formula & system & functional & remark & bond length d_Si–F in the product for the bond formed in the reaction [Å] & bond length d_O–H in the product for the bond formed in the reaction [Å] \\
\hline
α-cristobalite SiO2(101) with 4.9 Si-CH3 per nm² & etch step (*O)3Si(CH3) + HF(g) + NH3(g) → (*O)2SiF(CH3) + *OH + NH3(g) (HF breaking the Si-O back bond, with NH3 as the proton's relay), 1.63 nm² cell & r²SCAN+rVV10 & - & 1.61 & 0.97 \\
amorphous Si2N2O surface with 1.7 NH2/nm², 3.4 OH/nm² and 3.4 NH/nm² & etch step (*NH)2(*O)Si(OH) + HF(g) + NH3(g) → (*NH)2SiF(OH) + *OH + NH3(g) (HF breaking the Si-O back bond, with NH3 as the proton's relay), central Si with r(Si–O) = 1.62, 1.66 Å and r(Si–N) = 1.70, 1.73 Å before reaction, scissile bond 1.66 Å, A_cell = 1.18 nm² & r²SCAN+rVV10 & its edge-sharing tetrahedra may be unusually reactive; one patch of a glass that a learned potential made; one site of one small amorphous model; the surface is metastable, as it has a lower form & 1.59 & 0.99 \\